Calculated properties

We ran r2SCAN meta-GGA on β-brass (ZnCu) (Pm-3m) and found that its D(E) averaged from about 0.4 eV below to about 0.4 eV above E_F is 0.229 states/eV per atom and its maximum phonon frequency at Γ (simulation cell) is 234.1 cm-1.